When orthorhombic CoAlRu [#25] is calculated with PET-OMat-S (machine-learned potential) (remark: not the ground state), the polycrystalline shear modulus in the Voigt-Reuss-Hill approximation is 111.9 GPa, the Young's modulus (Voigt–Reuss–Hill average) is 282.8 GPa, the isotropic Poisson ratio (VRH) is 0.264, the longitudinal wave speed c_L in a polycrystal is 6.480 km s⁻¹, the transverse acoustic velocity v_T in polycrystalline form is 3.670 km s⁻¹ and the θ_D from elastic constants is 524.0 K. We ran DFT-LDA on tetragonal PbAg2BaSi [#107] and found that its volume is 23.4 Å^3/atom. When trigonal Ru2CaBa3S9 [#164] is calculated with DFT-LDA, the volume is 22.2 Å^3/atom. When Pt4NiAg [P4/mmm] (spins ferromagnetic) is calculated with r2SCAN meta-GGA, the near-Fermi-level density of states (DOS, window half-width ≈ 0.4 eV) is 0.895 states/eV per atom, the spin polarisation in the vicinity of the Fermi level is -18.22 % and the maximum spin magnetic moment on a single atom is 1.043 μB. We ran DFT-LDA on cubic AlRhRuTi [#216] and found that its volume is 13.4 Å^3/atom. When orthorhombic CdCu2SiSe2Te2 [#42] (-2.25% (100) biaxial strain, out-of-plane dimension fixed) is calculated with HSE06 hybrid DFT, the theoretical VBM–CBM gap is 1.27 eV. We ran DFT (PBEsol) on Pu2Co [P-62m] (+1.2% biaxial strain in the (0001) plane) and found that its near-Fermi-level density of states (DOS, window half-width ≈ 0.2 eV) is 3.477 states/eV per atom, its spin polarisation in the vicinity of the Fermi level is 70.50 %, its maximum spin magnetic moment on a single atom is 4.784 μB, its energy relative to the unstrained structure is 0.993 meV/atom and its mean in-plane normal stress in the tension-positive convention is 0.469 GPa. We ran r2SCAN meta-GGA on cubic Ni3CoSe4 [#215] (ε_biax = -1% in the (110) plane) and found that its near-Fermi-level density of states (DOS, window half-width ≈ 0.2 eV) is 0.616 states/eV per atom, its spin polarisation in the vicinity of the Fermi level is 48.82 %, its maximum spin magnetic moment on a single atom is 1.657 μB, its orbital part of the moment on the most strongly magnetic element is 0.064 μB, its energy relative to the unstrained structure is 1.028 meV/atom and its mean in-plane normal stress in the tension-positive convention is -0.887 GPa. When tetragonal NiTaTiSi5 [#123] is calculated with HSE12, the theoretical VBM–CBM gap is 0.00 eV. We ran PBE0-1/3 on triclinic ZnCdMgSe2S [#1] (ordered, space group P1, 50% unlike pairs) and found that its theoretical VBM–CBM gap is 3.68 eV. We ran MVS on rhombohedral PtRuGe2Si2 [#166] and found that its near-Fermi-level density of states (DOS, window half-width ≈ 0.2 eV) is 0.386 states/eV per atom. When tetragonal Cu2Au9Fe [#123] is calculated with DFT (PBEsol), the volume is 15.8 Å^3/atom. We ran DFT (PBEsol) on rhombohedral Mo3Cr3Si2 [#148] (+1% uniaxial deformation along [1-100]) and found that its volume is 12.9 Å^3/atom. We ran PET-OMat-S (machine-learned potential) on orthorhombic ordered Hg0.25Zn0.75Se0.25Te0.75 [#38] (remark: without LO-TO splitting) and found that its maximum zone-center phonon frequency (no LO-TO splitting) is 167 cm-1. We ran MS0 on trigonal As2PTe3 [#164] and found that its theoretical VBM–CBM gap is 0.00 eV. When ZrNbF6 [Fm-3m] is calculated with DFT (PBEsol) (remark: doubtful: a missing or small moment may come from starting with too little spin, or none), the E_form is -2.97 eV atom⁻¹. We ran WC on orthorhombic Ni3Co5 [#65] (+2.25% uniaxial deformation along [100]) and found that its near-Fermi-level density of states (DOS, window half-width ≈ 0.2 eV) is 1.103 states/eV per atom, its spin polarisation in the vicinity of the Fermi level is -72.91 % and its maximum spin magnetic moment on a single atom is 1.731 μB. We ran r2SCAN+SOC on VPtGe [P21/m] and found that its E_form is -0.42 eV atom⁻¹. When TiWPd2Si2 [P21/m] (on the lattice of TiWNi2Si2) is calculated with r2SCAN meta-GGA, the reflectivity at 589 nm is 52.35 %, the real part of the complex refractive index at 589 nm is 3.768, the 589 nm extinction coefficient is 2.983, the real part of the complex refractive index at 193 nm is 2.114 and the 193 nm extinction coefficient is 2.006. When ZrHfCu [P4/mmm] is calculated with r2SCAN meta-GGA, the volume is 18.9 Å^3/atom. We ran HSE06 hybrid DFT on Ir4Rh2NiAl7 [C2/m] and found that its E_form is -1.14 eV atom⁻¹. When monoclinic TiGeO4 [#14] is calculated with DFT-LDA (remark: doubtful: it includes the strain energy of another functional's geometry), the E_form is -2.67 eV atom⁻¹. We ran PET-OMat-S (machine-learned potential) on trigonal BiIn2NiPd [#156] and found that its elastic stiffness constant C44 is 21.41 GPa, its isotropic Poisson ratio (VRH) is 0.384, its longitudinal wave speed c_L in a polycrystal is 3.213 km s⁻¹, its transverse acoustic velocity v_T in polycrystalline form is 1.394 km s⁻¹ and its θ_D from elastic constants is 169.2 K. When tetragonal FeCsSb [#129] is calculated with r2SCAN+rVV10, the net magnetic moment μ is 0.00 μB per atom. We ran DFT-LDA on tetragonal GaNiPt2 [#123] and found that its net magnetic moment μ is 0.00 μB per atom. When Sr3NbFe2S9 [P-3m1] is calculated with DFT (PBEsol), the mass density is 4.182 g/cc, the mean NN distance is 2.492 angstrom, the lattice parameter a is 6.577 angstrom, the lattice parameter c is 8.013 angstrom and the ⟨d⟩ from the S site to its 2 NNs is 2.324 angstrom. We ran MACE-MPA-0 (machine-learned potential) on rhombohedral SnZr3NbO10 [#160] and found that its E_form is -2.90 eV atom⁻¹. We ran MACE-MPA-0 (machine-learned potential) on tetragonal SnSc4Sb2Se [#121] and found that its E_form is -0.50 eV atom⁻¹. When tetragonal NiPt2Co2Fe5 [#99] (ε_biax = +1.2% in the (100) plane) is calculated with DFT (PBEsol), the volume is 12.1 Å^3/atom. When trigonal WVS3Se [#156] is calculated with rVV10, the net magnetic moment μ is 0.14 μB per atom. Experiment gives unstrained Cu3Pt (ordered L1_2, Pm-3m) a band gap of 0 eV (metallic, no gap). We ran DFT-LDA on cubic Cu3Pt [#221] (ε_biax = -2% in the (110) plane) and found that its theoretical VBM–CBM gap is 0.00 eV. When cubic CdMg2H6 [#225] is calculated with DFT-LDA, the near-Fermi-level density of states (DOS, window half-width ≈ 0.2 eV) is 0.119 states/eV per atom.